Relaxed structures from a DFT study of In on Si's site at the C core of the basal 90° Shockley partial in SiC (P63mc)

They can include metastable forms and reference structures, such as a clean host or a free molecule. Learned potentials proposed many of the starting structures, and made any amorphous part.

The defect in the dipole's cell (C448InSi447, charge +1), relaxed in r2SCAN:
896
Lattice="19.5304 -20.1947 -1.4829 17.7455 20.1947 1.5496 0 0 12.3107" pbc="T T T"
C 7.033 -2.967 -0.072
Si 5.35 -2.247 -0.084
C 19.101 -17.969 -0.03
Si 20.895 -17.34 -0.029
C 15.689 -15.426 -0.012
C 20.982 -15.449 -0.006
Si 17.461 -14.801 -0.005
Si 22.771 -14.819 0
C 17.5 -12.909 0.015
C 22.814 -12.917 0.025
Si 15.736 -12.28 0.016
Si 21.04 -12.283 0.023
Si 26.387 -12.299 0.045
C 10.429 -10.422 0.025
C 15.738 -10.401 0.033
C 21.053 -10.389 0.041
Si 13.965 -9.787 0.034
Si 19.273 -9.76 0.041
Si 24.618 -9.74 0.05
C 8.65 -7.958 0.009
Si 10.425 -7.374 0.039
C 31.814 -5.312 0.028
Si 6.945 -4.858 -0.026
Si 28.18 -4.57 0.036
C 33.736 -2.809 -0.004
C 28.17 -2.599 0.001
Si 31.967 -2.148 -0.021
C 26.398 -10.386 0.052
C 13.945 -7.909 0.052
C 19.252 -7.865 0.059
C 24.616 -7.825 0.064
C 29.973 -7.817 0.051
Si 15.702 -7.268 0.058
Si 21.024 -7.229 0.065
Si 26.399 -7.17 0.066
C 10.422 -5.522 0.06
C 15.653 -5.387 0.079
C 20.971 -5.339 0.085
C 26.384 -5.251 0.08
Si 12.167 -4.86 0.076
Si 17.4 -4.733 0.086
Si 22.739 -4.691 0.093
C 12.14 -2.987 0.113
C 17.289 -2.841 0.106
C 22.623 -2.798 0.123
Si 10.391 -2.541 0.133
Si 15.499 -2.229 0.113
Si 20.797 -2.187 0.115
Si 26.226 -2.073 0.131
C 15.291 -0.34 0.121
C 20.58 -0.304 0.133
Si 18.776 0.322 0.12
C 9.866 -0.752 0.181
Si 13.475 0.27 0.159
Si 24.047 0.37 0.193
C 25.841 -0.219 0.3
C 8.578 -0.688 0.795
C 29.622 -0.194 1.303
C 2.931 -0.314 1.421
Si 4.742 0.312 1.373
Si 31.41 0.386 1.426
C 4.931 2.193 1.44
Si 6.759 2.787 1.434
Si 18.241 -17.331 1.511
C 23.654 -15.465 1.537
C 18.328 -15.441 1.53
Si 14.832 -14.779 1.53
Si 20.107 -14.809 1.536
Si 7.769 -7.362 1.542
C 7.787 -5.5 1.526
C 4.443 -2.867 1.46
C 31 -2.756 1.531
Si 7.95 -2.422 1.452
Si 2.712 -2.212 1.459
Si 34.668 -2.184 1.528
Si 29.209 -2.049 1.501
C 34.88 -0.29 1.491
Si 36.679 0.335 1.505
C 31.586 2.274 1.5
Si 33.358 2.881 1.514
Si 28.165 3.019 1.526
C 6.818 4.686 1.497
C 28.178 4.867 1.542
Si 29.948 5.447 1.54
C 12.207 9.789 1.549
Si 10.43 10.449 1.542
C 15.801 12.314 1.531
C 21.102 12.286 1.538
Si 17.585 12.933 1.53
Si 22.874 12.885 1.54
Si 12.243 12.981 1.528
C 17.646 14.827 1.51
C 22.916 14.769 1.52
Si 14.099 15.488 1.505
Si 19.435 15.452 1.507
C 19.557 17.352 1.479
Si 17.81 17.997 1.477
C 14.858 -12.897 1.551
C 20.151 -12.912 1.557
C 25.487 -12.936 1.578
Si 13.092 -12.278 1.552
Si 18.382 -12.283 1.558
Si 23.71 -12.287 1.569
C 13.09 -10.412 1.569
C 18.39 -10.396 1.576
C 23.725 -10.384 1.584
Si 11.315 -9.817 1.568
Si 16.615 -9.769 1.577
Si 21.941 -9.751 1.584
Si 27.291 -9.736 1.594
C 11.305 -7.955 1.58
C 16.591 -7.88 1.596
C 21.929 -7.849 1.601
C 27.296 -7.811 1.601
Si 13.06 -7.313 1.596
Si 18.355 -7.245 1.601
Si 23.707 -7.205 1.606
Si 29.08 -7.163 1.589
C 13.029 -5.44 1.624
C 18.299 -5.358 1.622
C 23.667 -5.307 1.626
C 29.093 -5.231 1.577
Si 9.558 -4.949 1.611
Si 14.77 -4.773 1.626
Si 20.058 -4.714 1.629
Si 30.925 -4.656 1.564
Si 25.446 -4.642 1.63
Si 18.133 -2.205 1.649
C 15.936 2.2 1.637
C 21.248 2.229 1.642
C 10.469 2.324 1.596
C 26.43 2.389 1.638
Si 12.296 2.822 1.617
Si 17.701 2.837 1.632
Si 22.986 2.876 1.643
C 12.249 4.715 1.592
C 17.613 4.727 1.606
C 22.92 4.76 1.61
Si 8.624 5.317 1.553
Si 14.028 5.353 1.595
Si 19.379 5.365 1.605
Si 24.663 5.428 1.596
C 8.633 7.239 1.551
C 13.997 7.256 1.574
C 19.338 7.258 1.583
C 24.642 7.299 1.579
C 29.954 7.316 1.56
Si 12.207 7.879 1.565
Si 17.559 7.881 1.577
Si 22.868 7.891 1.58
Si 28.18 7.915 1.564
C 17.55 9.773 1.557
C 22.856 9.765 1.565
Si 15.777 10.412 1.55
Si 21.089 10.396 1.558
Si 26.398 10.371 1.568
C 9.6 -3.118 1.675
C 14.683 -2.892 1.654
C 19.939 -2.822 1.651
C 25.352 -2.743 1.667
Si 12.912 -2.306 1.668
Si 23.489 -2.155 1.667
C 12.75 -0.461 1.696
C 17.928 -0.319 1.661
C 23.22 -0.278 1.718
Si 16.118 0.305 1.666
Si 21.42 0.338 1.677
Si 26.623 0.544 1.882
In 10.68 0.237 1.98
Si 28.832 0.548 2.807
C 5.551 -0.354 2.922
C 19.1 -17.969 3.048
Si 6.937 -4.864 3.048
C 7.02 -2.971 2.994
Si 5.326 -2.27 2.994
C 32.238 -0.262 2.979
Si 2.06 0.326 2.967
Si 7.273 0.304 3.048
Si 34.034 0.35 3.025
C 7.66 2.118 2.982
C 2.236 2.215 2.99
C 29.008 2.394 3.043
Si 4.041 2.839 2.987
Si 30.766 2.942 3.046
Si 5.923 5.347 3.036
C 14.977 14.844 3.047
Si 22.071 15.421 3.048
Si 16.778 15.467 3.044
C 16.896 17.365 3.02
Si 20.893 -17.341 3.051
C 15.689 -15.426 3.065
C 20.981 -15.449 3.072
Si 17.461 -14.802 3.072
Si 22.77 -14.818 3.08
C 17.5 -12.91 3.093
C 22.813 -12.916 3.102
Si 15.737 -12.28 3.093
Si 21.039 -12.283 3.101
Si 26.385 -12.299 3.125
C 10.429 -10.422 3.104
C 15.738 -10.401 3.112
C 21.052 -10.389 3.119
C 26.397 -10.386 3.129
Si 13.965 -9.787 3.113
Si 19.273 -9.76 3.119
Si 24.618 -9.74 3.127
C 8.648 -7.959 3.087
C 13.946 -7.91 3.132
C 19.252 -7.865 3.137
C 24.616 -7.825 3.142
C 29.974 -7.818 3.129
Si 10.425 -7.375 3.121
Si 15.702 -7.268 3.139
Si 21.024 -7.229 3.143
Si 26.399 -7.171 3.144
C 31.814 -5.312 3.106
Si 28.18 -4.571 3.114
C 33.737 -2.809 3.073
C 28.17 -2.598 3.079
Si 31.967 -2.148 3.056
C 34.205 2.239 3.051
Si 9.544 2.761 3.131
C 9.509 4.673 3.127
C 14.933 4.712 3.14
C 20.274 4.737 3.148
C 25.544 4.83 3.136
C 30.812 4.814 3.074
Si 11.321 5.319 3.125
Si 16.709 5.354 3.14
Si 22.03 5.38 3.144
Si 27.3 5.463 3.091
C 11.309 7.236 3.107
C 16.671 7.254 3.119
C 21.994 7.266 3.122
C 27.294 7.323 3.101
Si 9.529 7.882 3.093
Si 14.887 7.881 3.112
Si 20.219 7.883 3.118
Si 25.519 7.907 3.114
C 9.536 9.8 3.082
C 14.883 9.779 3.093
C 20.207 9.768 3.099
C 25.511 9.769 3.108
Si 13.106 10.424 3.086
Si 18.438 10.404 3.093
Si 23.737 10.381 3.101
C 13.128 12.335 3.07
C 18.459 12.302 3.072
C 23.74 12.258 3.084
Si 14.921 12.948 3.067
Si 20.235 12.918 3.072
C 20.292 14.811 3.05
C 10.416 -5.527 3.151
C 15.652 -5.386 3.164
C 20.971 -5.338 3.163
C 26.385 -5.252 3.158
Si 12.14 -4.829 3.163
Si 17.399 -4.732 3.166
Si 22.74 -4.691 3.171
C 12.077 -2.932 3.206
C 17.287 -2.839 3.189
C 22.623 -2.798 3.201
Si 15.495 -2.228 3.195
Si 20.797 -2.187 3.193
Si 26.226 -2.073 3.209
C 15.275 -0.339 3.22
C 20.579 -0.304 3.212
Si 13.449 0.266 3.243
Si 18.774 0.322 3.199
C 13.227 2.166 3.169
C 18.604 2.214 3.176
C 23.866 2.26 3.189
Si 15.012 2.817 3.167
Si 20.356 2.851 3.175
Si 25.569 2.969 3.175
Si 10.3 -2.436 3.279
Si 24.048 0.37 3.271
C 25.842 -0.219 3.377
C 9.749 -0.664 3.713
C 8.247 -0.618 4.224
C 29.622 -0.194 4.381
C 4.433 -2.879 4.539
Si 2.703 -2.219 4.54
C 2.902 -0.318 4.508
Si 4.693 0.308 4.502
Si 31.411 0.386 4.504
C 4.918 2.192 4.527
C 18.003 19.893 4.526
Si 18.241 -17.332 4.59
C 23.65 -15.463 4.617
C 18.327 -15.442 4.608
Si 14.832 -14.78 4.608
Si 20.106 -14.809 4.614
C 14.858 -12.898 4.629
C 20.151 -12.912 4.635
Si 13.092 -12.278 4.63
Si 18.382 -12.283 4.635
Si 23.708 -12.286 4.647
C 13.09 -10.413 4.647
Si 11.315 -9.817 4.646
Si 7.763 -7.365 4.62
C 7.77 -5.508 4.606
Si 30.925 -4.656 4.642
C 31 -2.756 4.609
Si 7.86 -2.446 4.564
Si 34.668 -2.184 4.606
Si 29.209 -2.049 4.578
C 34.879 -0.291 4.569
Si 36.677 0.335 4.584
C 31.586 2.274 4.577
Si 6.746 2.799 4.557
Si 33.358 2.881 4.592
Si 28.165 3.019 4.603
C 6.812 4.692 4.578
C 28.178 4.867 4.619
Si 8.62 5.318 4.645
Si 29.948 5.447 4.618
C 8.63 7.239 4.635
C 29.954 7.316 4.638
Si 12.204 7.874 4.644
Si 28.18 7.915 4.642
C 12.207 9.786 4.627
C 17.55 9.773 4.635
C 22.855 9.764 4.642
Si 10.43 10.448 4.62
Si 15.777 10.411 4.628
Si 21.088 10.395 4.635
Si 26.397 10.371 4.646
C 15.801 12.313 4.609
C 21.1 12.284 4.615
Si 17.584 12.933 4.607
Si 22.871 12.882 4.618
Si 12.243 12.98 4.606
C 17.645 14.827 4.587
C 22.91 14.765 4.596
Si 14.099 15.488 4.583
Si 19.434 15.451 4.584
C 19.555 17.351 4.554
Si 17.808 17.996 4.553
C 25.485 -12.935 4.656
C 18.39 -10.396 4.654
C 23.725 -10.384 4.662
Si 16.615 -9.769 4.655
Si 21.941 -9.751 4.662
Si 27.291 -9.737 4.672
C 11.306 -7.956 4.659
C 16.592 -7.881 4.674
C 21.929 -7.848 4.679
C 27.297 -7.812 4.679
Si 13.057 -7.306 4.671
Si 18.355 -7.245 4.679
Si 23.707 -7.205 4.684
Si 29.08 -7.163 4.667
C 13.021 -5.429 4.696
C 18.299 -5.358 4.701
C 23.667 -5.308 4.704
C 29.094 -5.231 4.654
Si 9.537 -4.952 4.694
Si 14.757 -4.758 4.702
Si 20.058 -4.714 4.707
Si 25.447 -4.642 4.708
C 14.653 -2.863 4.73
C 19.939 -2.821 4.73
C 25.353 -2.743 4.745
Si 12.869 -2.265 4.75
Si 18.133 -2.203 4.728
Si 23.489 -2.155 4.744
C 17.926 -0.317 4.741
Si 16.115 0.309 4.749
C 10.498 2.09 4.713
C 15.933 2.202 4.713
C 21.248 2.229 4.719
C 26.43 2.389 4.715
Si 12.301 2.771 4.707
Si 17.699 2.838 4.709
Si 22.986 2.876 4.721
C 12.232 4.676 4.67
C 17.613 4.726 4.684
C 22.92 4.76 4.687
Si 14.02 5.336 4.673
Si 19.379 5.365 4.682
Si 24.663 5.428 4.674
C 13.99 7.244 4.652
C 19.338 7.258 4.66
C 24.642 7.298 4.656
Si 17.558 7.881 4.654
Si 22.868 7.891 4.657
C 9.53 -3.132 4.774
C 12.562 -0.379 4.809
C 23.22 -0.278 4.796
Si 21.421 0.339 4.755
Si 10.684 0.179 5
Si 26.624 0.544 4.959
Si 7.43 0.205 5.885
Si 28.832 0.548 5.884
C 5.584 -0.363 5.984
C 19.1 -17.969 6.128
Si 20.892 -17.341 6.132
C 15.689 -15.426 6.143
Si 6.925 -4.875 6.137
C 6.985 -3.002 6.1
Si 5.313 -2.266 6.076
Si 31.968 -2.148 6.134
C 32.238 -0.262 6.057
Si 2.05 0.325 6.057
Si 34.034 0.349 6.104
C 7.668 2.105 6.056
C 2.231 2.215 6.071
C 34.205 2.239 6.129
C 29.008 2.394 6.12
Si 4.036 2.84 6.075
Si 30.766 2.941 6.124
Si 5.919 5.349 6.12
C 13.128 12.334 6.147
C 18.457 12.3 6.15
Si 14.92 12.948 6.144
C 14.977 14.844 6.125
C 20.287 14.807 6.128
Si 22.066 15.413 6.129
Si 16.777 15.466 6.122
C 16.896 17.365 6.097
C 20.98 -15.449 6.151
Si 17.461 -14.802 6.15
Si 22.768 -14.818 6.159
C 17.5 -12.909 6.17
C 22.812 -12.916 6.181
Si 15.736 -12.28 6.171
Si 21.039 -12.282 6.179
Si 26.387 -12.302 6.201
C 10.429 -10.423 6.181
C 15.737 -10.401 6.189
C 21.052 -10.389 6.196
C 26.399 -10.388 6.207
Si 13.965 -9.786 6.189
Si 19.273 -9.76 6.197
Si 24.619 -9.74 6.205
C 8.648 -7.959 6.165
C 13.945 -7.906 6.206
C 19.253 -7.864 6.215
C 24.616 -7.826 6.22
C 29.974 -7.817 6.206
Si 10.424 -7.374 6.198
Si 15.7 -7.264 6.214
Si 21.024 -7.229 6.221
Si 26.4 -7.171 6.221
C 10.416 -5.526 6.225
C 15.648 -5.379 6.236
C 20.971 -5.338 6.241
C 26.385 -5.252 6.235
C 31.814 -5.312 6.183
Si 12.141 -4.827 6.237
Si 17.396 -4.73 6.242
Si 22.74 -4.691 6.249
Si 28.18 -4.57 6.191
C 33.737 -2.809 6.151
C 28.17 -2.599 6.157
Si 9.54 2.701 6.211
Si 15.019 2.82 6.248
C 9.52 4.634 6.192
C 14.933 4.712 6.218
C 20.274 4.738 6.226
C 25.544 4.83 6.214
C 30.812 4.814 6.151
Si 11.319 5.303 6.202
Si 16.709 5.355 6.217
Si 22.03 5.38 6.222
Si 27.3 5.463 6.169
C 11.308 7.226 6.183
C 16.67 7.253 6.196
C 21.995 7.266 6.2
C 27.294 7.323 6.179
Si 9.53 7.88 6.172
Si 14.885 7.876 6.189
Si 20.219 7.882 6.196
Si 25.519 7.907 6.191
C 9.538 9.799 6.16
C 14.882 9.776 6.17
C 20.207 9.767 6.177
C 25.51 9.768 6.186
Si 13.106 10.423 6.163
Si 18.438 10.403 6.17
Si 23.736 10.379 6.179
C 23.736 12.253 6.162
Si 20.232 12.915 6.15
C 12.078 -2.936 6.279
C 17.28 -2.836 6.263
C 22.624 -2.798 6.278
Si 10.311 -2.418 6.318
Si 15.486 -2.222 6.269
Si 20.798 -2.186 6.271
Si 26.226 -2.073 6.287
C 15.252 -0.335 6.291
C 20.58 -0.303 6.289
Si 13.425 0.28 6.326
Si 18.776 0.323 6.276
Si 24.048 0.37 6.348
C 13.241 2.172 6.259
C 18.604 2.215 6.252
C 23.866 2.26 6.266
Si 20.357 2.851 6.252
Si 25.569 2.969 6.252
C 25.842 -0.219 6.455
C 9.87 -0.58 6.639
C 8.292 -0.57 7.267
C 29.622 -0.194 7.458
Si 4.732 0.298 7.55
C 4.426 -2.879 7.622
Si 7.882 -2.407 7.612
Si 2.704 -2.215 7.621
C 2.918 -0.317 7.583
C 34.879 -0.291 7.65
Si 31.411 0.386 7.582
C 4.927 2.189 7.598
Si 6.764 2.784 7.605
C 19.552 17.349 7.636
Si 17.805 17.995 7.633
C 17.997 19.892 7.608
Si 18.24 -17.331 7.668
C 23.653 -15.465 7.692
C 18.327 -15.441 7.686
Si 14.832 -14.78 7.685
Si 20.106 -14.808 7.692
C 14.858 -12.898 7.706
C 20.151 -12.911 7.713
C 25.485 -12.934 7.732
Si 13.092 -12.278 7.707
Si 18.382 -12.283 7.713
Si 23.709 -12.286 7.724
C 13.09 -10.413 7.723
C 18.39 -10.395 7.731
C 23.725 -10.383 7.74
Si 11.316 -9.818 7.723
Si 16.615 -9.768 7.731
Si 21.942 -9.75 7.739
Si 27.291 -9.737 7.749
C 11.307 -7.957 7.734
C 16.592 -7.879 7.749
Si 7.767 -7.363 7.699
Si 13.058 -7.307 7.746
Si 29.08 -7.163 7.744
C 7.779 -5.506 7.685
C 29.094 -5.231 7.732
Si 30.925 -4.656 7.719
C 31 -2.756 7.686
Si 34.668 -2.184 7.685
Si 29.209 -2.049 7.656
Si 36.678 0.335 7.666
C 31.586 2.274 7.655
Si 33.358 2.881 7.67
Si 28.165 3.018 7.681
C 6.814 4.688 7.651
C 28.178 4.866 7.697
Si 8.624 5.3 7.713
Si 29.948 5.447 7.695
C 8.634 7.229 7.707
C 13.991 7.243 7.73
C 19.338 7.258 7.738
C 24.642 7.298 7.734
C 29.954 7.315 7.715
Si 12.204 7.872 7.72
Si 17.558 7.881 7.732
Si 22.868 7.891 7.736
Si 28.179 7.914 7.719
C 12.207 9.784 7.704
C 17.55 9.772 7.712
C 22.855 9.763 7.72
Si 10.431 10.449 7.697
Si 15.777 10.41 7.705
Si 21.087 10.393 7.713
Si 26.397 10.371 7.724
C 15.8 12.312 7.686
C 21.096 12.28 7.694
Si 17.583 12.932 7.685
Si 22.867 12.877 7.696
Si 12.243 12.981 7.683
C 17.644 14.825 7.665
C 22.901 14.755 7.676
Si 19.432 15.449 7.664
Si 14.1 15.488 7.661
C 21.929 -7.848 7.756
C 27.297 -7.811 7.756
Si 18.355 -7.244 7.756
Si 23.707 -7.205 7.762
C 13.023 -5.431 7.77
C 18.299 -5.357 7.776
C 23.667 -5.307 7.781
Si 9.543 -4.933 7.76
Si 14.758 -4.758 7.778
Si 20.058 -4.714 7.783
Si 25.447 -4.642 7.785
C 9.552 -3.099 7.827
C 14.655 -2.863 7.806
C 19.938 -2.821 7.805
C 25.353 -2.743 7.823
Si 12.873 -2.266 7.824
Si 18.132 -2.202 7.802
Si 23.489 -2.155 7.822
C 17.924 -0.317 7.813
Si 16.112 0.309 7.819
Si 21.423 0.339 7.832
C 10.507 2.089 7.795
C 15.937 2.202 7.792
C 21.248 2.23 7.797
C 26.43 2.389 7.793
Si 12.307 2.776 7.789
Si 17.702 2.838 7.787
Si 22.987 2.876 7.798
C 12.235 4.677 7.75
C 17.613 4.727 7.761
C 22.92 4.76 7.765
Si 14.021 5.336 7.751
Si 19.379 5.365 7.76
Si 24.663 5.428 7.751
C 12.579 -0.378 7.897
C 23.221 -0.278 7.873
Si 10.715 0.192 8.043
Si 26.624 0.544 8.037
Si 7.473 0.217 8.887
C 5.612 -0.358 9.047
Si 28.832 0.548 8.962
Si 5.33 -2.256 9.144
C 32.237 -0.262 9.135
Si 2.069 0.324 9.132
C 7.678 2.114 9.123
C 2.237 2.215 9.148
Si 4.046 2.835 9.144
C 19.101 -17.968 9.204
Si 20.894 -17.34 9.206
C 15.689 -15.426 9.221
C 20.982 -15.448 9.228
Si 17.46 -14.802 9.228
Si 22.771 -14.819 9.234
C 17.5 -12.909 9.248
Si 15.737 -12.28 9.248
C 8.649 -7.959 9.243
Si 6.933 -4.863 9.207
C 7.007 -2.986 9.161
C 33.737 -2.809 9.229
C 28.17 -2.599 9.234
Si 31.967 -2.148 9.212
Si 34.033 0.35 9.182
C 34.204 2.239 9.207
C 29.008 2.394 9.198
Si 30.766 2.942 9.201
C 30.812 4.814 9.229
Si 5.922 5.349 9.19
Si 27.3 5.462 9.247
Si 9.531 7.882 9.244
C 9.538 9.8 9.235
C 14.883 9.777 9.247
Si 13.106 10.424 9.24
Si 18.437 10.403 9.248
C 13.128 12.334 9.225
C 18.456 12.3 9.228
C 23.738 12.254 9.24
Si 14.92 12.948 9.222
Si 20.231 12.915 9.228
C 14.977 14.844 9.203
C 20.286 14.806 9.208
Si 22.064 15.415 9.207
Si 16.778 15.466 9.201
C 16.896 17.364 9.178
C 22.814 -12.916 9.258
Si 21.04 -12.282 9.256
Si 26.386 -12.298 9.276
C 10.429 -10.423 9.258
C 15.738 -10.401 9.266
C 21.053 -10.389 9.274
C 26.397 -10.385 9.284
Si 13.966 -9.788 9.265
Si 19.273 -9.76 9.274
Si 24.618 -9.739 9.283
C 13.947 -7.91 9.281
C 19.253 -7.864 9.292
C 24.616 -7.825 9.297
C 29.974 -7.817 9.284
Si 10.425 -7.373 9.271
Si 15.701 -7.265 9.29
Si 21.024 -7.229 9.298
Si 26.399 -7.17 9.299
C 10.418 -5.524 9.292
C 15.651 -5.381 9.311
C 20.971 -5.338 9.318
C 26.385 -5.251 9.313
C 31.814 -5.312 9.261
Si 12.146 -4.833 9.312
Si 17.399 -4.731 9.318
Si 22.74 -4.691 9.326
Si 28.18 -4.57 9.269
C 17.285 -2.838 9.338
Si 15.494 -2.223 9.344
Si 20.798 -2.187 9.347
C 13.247 2.172 9.338
C 18.605 2.215 9.33
C 23.866 2.26 9.344
Si 9.543 2.705 9.284
Si 15.024 2.821 9.327
Si 20.357 2.851 9.33
Si 25.569 2.969 9.33
C 9.524 4.637 9.267
C 14.935 4.713 9.296
C 20.275 4.738 9.303
C 25.544 4.83 9.291
Si 11.321 5.307 9.28
Si 16.711 5.356 9.295
Si 22.03 5.38 9.3
C 11.309 7.229 9.261
C 16.671 7.254 9.274
C 21.995 7.266 9.278
C 27.294 7.322 9.256
Si 14.885 7.877 9.266
Si 20.219 7.882 9.274
Si 25.519 7.907 9.269
C 20.206 9.767 9.255
C 25.51 9.768 9.264
Si 23.737 10.38 9.257
C 12.09 -2.943 9.354
C 22.624 -2.798 9.355
Si 10.328 -2.422 9.383
Si 26.226 -2.073 9.364
C 15.267 -0.336 9.366
C 20.581 -0.303 9.364
Si 13.448 0.279 9.402
Si 18.778 0.323 9.35
Si 24.048 0.37 9.426
C 25.842 -0.219 9.533
C 9.875 -0.583 9.675
C 8.308 -0.552 10.287
C 29.621 -0.194 10.536
Si 4.77 0.3 10.618
Si 18.241 -17.331 10.744
C 4.447 -2.869 10.701
Si 7.899 -2.392 10.671
Si 2.717 -2.213 10.698
Si 29.209 -2.049 10.734
C 2.943 -0.315 10.663
C 34.88 -0.29 10.726
Si 36.679 0.335 10.741
Si 31.41 0.386 10.66
C 4.938 2.191 10.674
C 31.586 2.274 10.733
Si 6.77 2.795 10.666
Si 33.358 2.881 10.748
C 6.817 4.695 10.724
C 17.645 14.826 10.744
Si 14.099 15.488 10.738
Si 19.434 15.451 10.742
C 19.555 17.351 10.717
Si 17.809 17.996 10.713
C 18.007 19.893 10.688
C 23.655 -15.464 10.769
C 18.327 -15.441 10.764
Si 14.832 -14.779 10.763
Si 20.107 -14.809 10.769
C 14.858 -12.897 10.784
C 20.151 -12.912 10.791
C 25.488 -12.936 10.81
Si 13.092 -12.278 10.785
Si 18.382 -12.283 10.791
Si 23.71 -12.287 10.802
C 13.09 -10.412 10.801
C 18.39 -10.395 10.809
C 23.725 -10.384 10.817
Si 11.315 -9.817 10.8
Si 16.615 -9.769 10.809
Si 21.942 -9.751 10.817
Si 27.291 -9.736 10.827
C 11.306 -7.956 10.81
C 16.592 -7.881 10.826
C 21.929 -7.848 10.834
C 27.296 -7.811 10.834
Si 7.766 -7.363 10.775
Si 13.062 -7.315 10.821
Si 18.355 -7.245 10.833
Si 23.707 -7.205 10.839
Si 29.08 -7.163 10.822
C 7.779 -5.505 10.759
C 13.032 -5.444 10.84
C 29.093 -5.23 10.81
Si 9.544 -4.949 10.827
Si 30.925 -4.656 10.797
C 31 -2.756 10.764
Si 34.668 -2.184 10.762
Si 28.165 3.019 10.759
C 12.237 4.682 10.828
C 17.615 4.727 10.839
C 22.92 4.76 10.843
C 28.178 4.866 10.775
Si 8.621 5.324 10.778
Si 14.024 5.339 10.829
Si 19.38 5.365 10.837
Si 24.663 5.428 10.829
Si 29.948 5.447 10.773
C 8.632 7.244 10.778
C 13.992 7.246 10.808
C 19.339 7.258 10.816
C 24.642 7.298 10.812
C 29.954 7.316 10.793
Si 12.206 7.878 10.797
Si 17.559 7.881 10.81
Si 22.868 7.891 10.813
Si 28.179 7.914 10.797
C 12.207 9.788 10.78
C 17.55 9.773 10.79
C 22.855 9.764 10.798
Si 10.431 10.45 10.774
Si 15.777 10.412 10.783
Si 21.088 10.394 10.791
Si 26.398 10.371 10.801
C 15.801 12.313 10.764
C 21.099 12.283 10.771
Si 17.584 12.933 10.763
Si 22.87 12.881 10.773
Si 12.243 12.981 10.761
C 22.907 14.761 10.753
C 18.3 -5.358 10.853
C 23.667 -5.307 10.859
Si 14.764 -4.764 10.854
Si 20.058 -4.714 10.861
Si 25.446 -4.642 10.863
C 9.561 -3.12 10.883
C 14.669 -2.869 10.88
C 19.94 -2.822 10.883
C 25.352 -2.743 10.9
Si 12.892 -2.278 10.894
Si 18.135 -2.204 10.879
Si 23.489 -2.155 10.899
C 17.934 -0.318 10.888
Si 16.129 0.308 10.893
Si 21.421 0.338 10.91
C 10.51 2.094 10.87
C 15.94 2.202 10.87
C 21.248 2.229 10.875
C 26.43 2.389 10.871
Si 12.312 2.78 10.866
Si 17.703 2.838 10.865
Si 22.986 2.876 10.876
C 12.604 -0.386 10.961
C 23.22 -0.278 10.951
Si 10.767 0.196 11.062
Si 26.623 0.544 11.115
Si 7.519 0.281 11.94
Si 28.832 0.548 12.04
C 5.661 -0.347 12.146
C 32.237 -0.262 12.212
Si 2.068 0.326 12.201
C 7.689 2.147 12.204
C 2.238 2.217 12.223
Si 4.046 2.838 12.215
Si 34.033 0.35 12.258
C 34.204 2.239 12.284
C 29.008 2.394 12.276
Si 9.547 2.777 12.344
Si 30.766 2.942 12.279
C 9.518 4.685 12.322
C 30.812 4.814 12.307
Si 5.926 5.347 12.267
Si 27.3 5.462 12.325
C 11.311 7.242 12.337
C 27.294 7.323 12.334
Si 9.53 7.884 12.322
Si 14.888 7.882 12.343
Si 25.519 7.907 12.347
C 9.536 9.802 12.314
C 14.883 9.78 12.324
C 20.207 9.768 12.333
C 25.51 9.769 12.341
Si 13.106 10.425 12.318
Si 18.438 10.404 12.326
Si 23.737 10.38 12.334
C 13.127 12.335 12.303
C 18.459 12.302 12.306
C 23.738 12.255 12.317
Si 14.921 12.948 12.3
Si 20.235 12.918 12.306
C 14.977 14.844 12.281
C 20.292 14.81 12.285
Si 22.073 15.422 12.284
Si 16.778 15.467 12.278
C 16.896 17.365 12.255
C 13.242 2.17 12.417
C 18.605 2.214 12.409
C 23.866 2.26 12.422
Si 15.021 2.821 12.405
Si 20.357 2.851 12.408
Si 25.569 2.969 12.408
C 14.936 4.715 12.374
C 20.274 4.737 12.381
C 25.544 4.83 12.369
Si 11.323 5.327 12.353
Si 16.711 5.356 12.372
Si 22.03 5.38 12.377
C 16.672 7.255 12.351
C 21.995 7.266 12.356
Si 20.219 7.883 12.352
C 18.008 19.893 13.761
